Calculated properties

bulk tetragonal (P42/nmc) Hf0.5Zr0.5O2 / PBEsol on r2SCAN+rVV10 geometries (remark: not checked against measurements) / ΔE vs. bulk monoclinic (P21/c): 106.6 meV per cation
bulk antipolar orthorhombic (Pbca) ZrO2 / r2SCAN on r2SCAN+rVV10 geometries (remark: not checked against measurements) / ΔE vs. bulk monoclinic (P21/c): 39.8 meV per cation